We ran r2SCAN with half a core hole on an O atom (neighbours Ga at 1.88 Å (which has 5 O), Zn at 1.93 Å (4 O), In at 2.06 Å (5 O)) in amorphous In-Ga-Zn oxide (In:Ga:Zn = 1:1:4) (defect-free, quenched sample 1, 1 eV broadening, energy scale calibrated to ZnO's measured peak) (remark: not checked against measurements; a learned potential made the glass) and found that its peak cross-section of the O K-edge absorption (1st of 5 peaks) is 0.94 Mb, its peak cross-section of the O K-edge absorption (2nd of 5 peaks) is 0.86 Mb, its peak cross-section of the O K-edge absorption (3rd of 5 peaks) is 0.79 Mb, its peak cross-section of the O K-edge absorption (4th of 5 peaks) is 0.68 Mb and its peak cross-section of the O K-edge absorption (5th of 5 peaks) is 0.47 Mb.
When an O atom (neighbours Zn at 1.95 Å (which has 4 O), Zn at 1.97 Å (5 O), Zn at 2.16 Å (5 O), In at 2.17 Å (6 O)) in amorphous ternary oxide containing indium and zinc in a mole ratio of 1 to 1 (defect-free, quenched sample 3, 1 eV broadening, energy scale calibrated to ZnO's measured peak) is calculated with LAK with a full core hole on r2SCAN geometries (remark: not checked against measurements; a learned potential made the glass), the peak cross-section of the O K-edge absorption (1st of 3 peaks) is 0.81 Mb, the peak cross-section of the O K-edge absorption (2nd of 3 peaks) is 0.76 Mb and the peak cross-section of the O K-edge absorption (3rd of 3 peaks) is 0.65 Mb.
We ran LAK with a full core hole on r2SCAN geometries on an O atom (neighbours Zn at 1.91 Å (which has 4 O), Zn at 1.98 Å (4 O), In at 2.04 Å (4 O), In at 2.32 Å (6 O)) in amorphous multicomponent oxide with In, Ga and Zn cations in a mole ratio of 1:1:2 (defect-free, quenched sample 4, 1 eV broadening, energy scale calibrated to ZnO's measured peak) (remark: not checked against measurements; a learned potential made the glass) and found that its peak cross-section of the O K-edge absorption (1st of 3 peaks) is 0.89 Mb, its peak cross-section of the O K-edge absorption (2nd of 3 peaks) is 0.94 Mb and its peak cross-section of the O K-edge absorption (3rd of 3 peaks) is 0.49 Mb.
We ran r2SCAN with a full core hole on an O atom (neighbours Zn at 1.88 Å (which has 4 O), Ga at 1.93 Å (5 O), Zn at 1.93 Å (4 O)) in InGaZnO4 (amorphous, quench rate = 3 K/ps) (defect-free, quenched sample 3, 1 eV broadening, energy scale calibrated to ZnO's measured peak) (remark: not checked against measurements; a learned potential made the glass) and found that its peak cross-section of the O K-edge absorption (1st of 4 peaks) is 1.15 Mb, its peak cross-section of the O K-edge absorption (2nd of 4 peaks) is 0.71 Mb, its peak cross-section of the O K-edge absorption (3rd of 4 peaks) is 0.67 Mb and its peak cross-section of the O K-edge absorption (4th of 4 peaks) is 0.51 Mb.
When an O atom (neighbours Ga at 1.86 Å (which has 4 O), Ga at 1.86 Å (4 O), Zn at 2.06 Å (4 O); 2.3 Å from the defect) at an O vacancy (charge +2; the missing O was bonded to 1 In, 1 Ga and 1 Zn; nearest metals Ga at 2.3 Å, Zn at 2.4 Å, In at 2.5 Å, Ga at 2.7 Å and Zn at 3.2 Å) in amorphous In-Ga-Zn oxide (In:Ga:Zn = 1:3:6) (1 eV broadening, energy scale calibrated to ZnO's measured peak) is calculated with r2SCAN with a full core hole (remark: not checked against measurements; a learned potential made the glass), the peak cross-section of the O K-edge absorption (1st of 3 peaks) is 0.95 Mb, the peak cross-section of the O K-edge absorption (2nd of 3 peaks) is 0.79 Mb and the peak cross-section of the O K-edge absorption (3rd of 3 peaks) is 0.56 Mb.
We ran r2SCAN with a full core hole on an O atom (neighbours Ga at 1.86 Å (which has 4 O), Ga at 1.87 Å (4 O), Zn at 2.16 Å (4 O), Zn at 2.33 Å (4 O)) in amorphous multicomponent oxide with In, Ga and Zn cations in a mole ratio of 1:3:2 (defect-free, quenched sample 2, rearranged to a lower form, 1 eV broadening, energy scale calibrated to ZnO's measured peak) (remark: not checked against measurements; a learned potential made the glass) and found that its peak cross-section of the O K-edge absorption (1st of 3 peaks) is 1.28 Mb, its peak cross-section of the O K-edge absorption (2nd of 3 peaks) is 1.15 Mb and its peak cross-section of the O K-edge absorption (3rd of 3 peaks) is 0.38 Mb.
We ran r2SCAN with a full core hole on an O atom (of a hydroxyl; neighbours In at 2.13 Å (which has 6 O), Ga at 2.20 Å (5 O), In at 2.25 Å (5 O); H at 0.972 Å; 0.97 Å from the defect) at interstitial H (charge +1; as a hydroxyl; nearest metals In at 2.8 Å, Ga at 2.9 Å, In at 2.9 Å, In at 3.1 Å and In at 3.1 Å) in amorphous In-Ga oxide (In:Ga = 3:1) (1 eV broadening, energy scale calibrated to ZnO's measured peak) (remark: not checked against measurements; a learned potential made the glass; includes a lasting rearrangement of the glass) and found that its peak cross-section of the O K-edge absorption (1st of 3 peaks) is 1.65 Mb, its peak cross-section of the O K-edge absorption (2nd of 3 peaks) is 0.88 Mb and its peak cross-section of the O K-edge absorption (3rd of 3 peaks) is 0.66 Mb.
When an O atom (neighbours Ga at 1.92 Å (which has 4 O), Ga at 2.09 Å (5 O), In at 2.25 Å (6 O), In at 2.28 Å (6 O)) in amorphous ternary oxide containing indium and gallium in a mole ratio of 1 to 1 (defect-free, quenched sample 1, 1 eV broadening, energy scale calibrated to ZnO's measured peak) is calculated with r2SCAN with half a core hole (remark: not checked against measurements; a learned potential made the glass), the peak cross-section of the O K-edge absorption (1st of 3 peaks) is 1.09 Mb, the peak cross-section of the O K-edge absorption (2nd of 3 peaks) is 1.10 Mb and the peak cross-section of the O K-edge absorption (3rd of 3 peaks) is 1.28 Mb.
We ran r2SCAN with a full core hole on an O atom (neighbours Zn at 1.95 Å (which has 4 O), In at 2.06 Å (5 O), In at 2.16 Å (5 O), In at 2.64 Å (6 O)) in amorphous multicomponent oxide with In, Ga and Zn cations in a mole ratio of 2:1:2 (defect-free, quenched sample 4, 1 eV broadening, energy scale calibrated to ZnO's measured peak) (remark: not checked against measurements; a learned potential made the glass) and found that its peak cross-section of the O K-edge absorption (1st of 3 peaks) is 0.95 Mb, its peak cross-section of the O K-edge absorption (2nd of 3 peaks) is 0.73 Mb and its peak cross-section of the O K-edge absorption (3rd of 3 peaks) is 0.75 Mb.
When an O atom (neighbours Zn at 1.96 Å (which has 4 O), Zn at 1.97 Å (4 O), Zn at 1.98 Å (4 O), Zn at 2.01 Å (4 O)) in amorphous In-Ga-Zn oxide (In:Ga:Zn = 3:1:2) (defect-free, quenched sample 3, rearranged to a lower form, 1 eV broadening, energy scale calibrated to ZnO's measured peak) is calculated with r2SCAN with a full core hole (remark: not checked against measurements; a learned potential made the glass), the peak cross-section of the O K-edge absorption (1st of 2 peaks) is 1.28 Mb and the peak cross-section of the O K-edge absorption (2nd of 2 peaks) is 0.55 Mb.
When an O atom (neighbours In at 2.08 Å (which has 6 O), In at 2.15 Å (4 O), In at 2.15 Å (5 O), In at 2.57 Å (5 O); 3.49 Å from the defect) at an O vacancy (charge 0; the missing O was bonded to 4 In; nearest metals In at 1.9 Å, In at 2.2 Å, In at 2.6 Å, In at 2.7 Å and Zn at 3.2 Å) in amorphous multicomponent oxide with In, Ga and Zn cations in a mole ratio of 2:1:1 (1 eV broadening, energy scale calibrated to ZnO's measured peak) is calculated with LAK with a full core hole on r2SCAN geometries (remark: not checked against measurements; a learned potential made the glass), the peak cross-section of the O K-edge absorption (1st of 3 peaks) is 1.03 Mb, the peak cross-section of the O K-edge absorption (2nd of 3 peaks) is 0.53 Mb and the peak cross-section of the O K-edge absorption (3rd of 3 peaks) is 0.46 Mb.
We ran r2SCAN with half a core hole on an O atom (of a hydroxyl; neighbours In at 2.17 Å (which has 5 O), In at 2.24 Å (6 O), In at 2.33 Å (6 O); H at 0.977 Å; 0.98 Å from the defect) at interstitial H (charge +1; as a hydroxyl; nearest metals In at 2.5 Å, In at 2.6 Å, In at 2.8 Å, Ga at 3.1 Å and In at 3.1 Å) in amorphous multicomponent oxide with In, Ga and Zn cations in a mole ratio of 4:1:1 (1 eV broadening, energy scale calibrated to ZnO's measured peak) (remark: not checked against measurements; a learned potential made the glass) and found that its peak cross-section of the O K-edge absorption (1st of 2 peaks) is 0.86 Mb and its peak cross-section of the O K-edge absorption (2nd of 2 peaks) is 1.35 Mb.
We ran LAK with a full core hole on r2SCAN geometries on an O atom (neighbours Zn at 1.97 Å (which has 4 O), Zn at 2.00 Å (4 O), Zn at 2.02 Å (5 O), In at 2.11 Å (6 O)) in amorphous In-Zn oxide (In:Zn = 1:3) (defect-free, quenched sample 1, 1 eV broadening, energy scale calibrated to ZnO's measured peak) (remark: not checked against measurements; a learned potential made the glass) and found that its peak cross-section of the O K-edge absorption (1st of 3 peaks) is 0.98 Mb, its peak cross-section of the O K-edge absorption (2nd of 3 peaks) is 0.78 Mb and its peak cross-section of the O K-edge absorption (3rd of 3 peaks) is 0.47 Mb.
When an O atom (neighbours Ga at 1.85 Å (which has 4 O), Ga at 1.85 Å (5 O), Ga at 2.08 Å (6 O)) in amorphous Ga2O3 (defect-free, quenched sample 1, 1 eV broadening, energy scale calibrated to ZnO's measured peak) is calculated with r2SCAN with a full core hole (remark: not checked against measurements; a learned potential made the glass), the peak cross-section of the O K-edge absorption (1st of 4 peaks) is 1.45 Mb, the peak cross-section of the O K-edge absorption (2nd of 4 peaks) is 0.62 Mb, the peak cross-section of the O K-edge absorption (3rd of 4 peaks) is 0.68 Mb and the peak cross-section of the O K-edge absorption (4th of 4 peaks) is 0.41 Mb.
We ran LAK with a full core hole on r2SCAN geometries on an O atom (neighbours Ga at 1.92 Å (which has 5 O), Zn at 2.03 Å (5 O), In at 2.14 Å (6 O), In at 2.28 Å (6 O)) in amorphous multicomponent oxide with In, Ga and Zn cations in a mole ratio of 2:2:1 (defect-free, quenched sample 1, 1 eV broadening, energy scale calibrated to ZnO's measured peak) (remark: not checked against measurements; a learned potential made the glass) and found that its peak cross-section of the O K-edge absorption (1st of 3 peaks) is 0.93 Mb, its peak cross-section of the O K-edge absorption (2nd of 3 peaks) is 0.59 Mb and its peak cross-section of the O K-edge absorption (3rd of 3 peaks) is 0.84 Mb.
When an O atom (of a hydroxyl; neighbours In at 2.27 Å (which has 6 O), In at 2.28 Å (6 O), In at 2.62 Å (6 O); H at 0.972 Å; 0.97 Å from the defect) at interstitial H (charge +1; as a hydroxyl; nearest metals In at 2.6 Å, In at 2.6 Å, In at 3.0 Å, Ga at 3.2 Å and In at 3.8 Å) in amorphous multicomponent oxide with In, Ga and Zn cations in a mole ratio of 3:1:1 (1 eV broadening, energy scale calibrated to ZnO's measured peak) is calculated with r2SCAN with a full core hole (remark: not checked against measurements; a learned potential made the glass), the peak cross-section of the O K-edge absorption (1st of 2 peaks) is 1.93 Mb and the peak cross-section of the O K-edge absorption (2nd of 2 peaks) is 0.87 Mb.
When an O atom (neighbours In at 2.07 Å (which has 5 O), In at 2.14 Å (6 O), In at 2.15 Å (5 O), In at 2.19 Å (6 O)) in amorphous multicomponent oxide with In, Ga and Zn cations in a mole ratio of 10:1:1 (defect-free, quenched sample 1, 1 eV broadening, energy scale calibrated to ZnO's measured peak) is calculated with r2SCAN with a full core hole (remark: not checked against measurements; a learned potential made the glass), the peak cross-section of the O K-edge absorption (1st of 4 peaks) is 1.00 Mb, the peak cross-section of the O K-edge absorption (2nd of 4 peaks) is 0.68 Mb, the peak cross-section of the O K-edge absorption (3rd of 4 peaks) is 0.77 Mb and the peak cross-section of the O K-edge absorption (4th of 4 peaks) is 0.70 Mb.
When an O atom (neighbours Ga at 1.86 Å (which has 4 O), Ga at 1.87 Å (4 O), In at 2.18 Å (6 O)) in amorphous multicomponent oxide with In, Ga and Zn cations in a mole ratio of 4:2:3 (defect-free, quenched sample 3, 1 eV broadening, energy scale calibrated to ZnO's measured peak) is calculated with LAK with a full core hole on r2SCAN geometries (remark: not checked against measurements; a learned potential made the glass), the peak cross-section of the O K-edge absorption (1st of 3 peaks) is 0.99 Mb, the peak cross-section of the O K-edge absorption (2nd of 3 peaks) is 1.02 Mb and the peak cross-section of the O K-edge absorption (3rd of 3 peaks) is 0.38 Mb.
When an O atom (neighbours Ga at 1.85 Å (which has 4 O), In at 2.06 Å (4 O), In at 2.14 Å (5 O); 2.52 Å from the defect) at an O vacancy (charge 0; the missing O was bonded to 4 In; nearest metals In at 1.8 Å, In at 2.2 Å, In at 2.3 Å, In at 2.5 Å and In at 3.7 Å) in amorphous multicomponent oxide with In, Ga and Zn cations in a mole ratio of 5:1:3 (1 eV broadening, energy scale calibrated to ZnO's measured peak) is calculated with LAK with a full core hole on r2SCAN geometries (remark: not checked against measurements; a learned potential made the glass), the peak cross-section of the O K-edge absorption (1st of 3 peaks) is 0.85 Mb, the peak cross-section of the O K-edge absorption (2nd of 3 peaks) is 0.60 Mb and the peak cross-section of the O K-edge absorption (3rd of 3 peaks) is 0.43 Mb.
We ran r2SCAN with a full core hole on an O atom (of a hydroxyl; neighbours In at 2.21 Å (which has 6 O), In at 2.25 Å (5 O); H at 0.977 Å; 0.98 Å from the defect) at interstitial H (charge +1; as a hydroxyl; nearest metals Ga at 2.4 Å, In at 2.6 Å, In at 2.7 Å, In at 2.9 Å and In at 3.0 Å) in amorphous In-Ga-Zn oxide (In:Ga:Zn = 1:2:1) (1 eV broadening, energy scale calibrated to ZnO's measured peak) (remark: not checked against measurements; a learned potential made the glass) and found that its peak cross-section of the O K-edge absorption (1st of 3 peaks) is 1.04 Mb, its peak cross-section of the O K-edge absorption (2nd of 3 peaks) is 1.02 Mb and its peak cross-section of the O K-edge absorption (3rd of 3 peaks) is 1.05 Mb.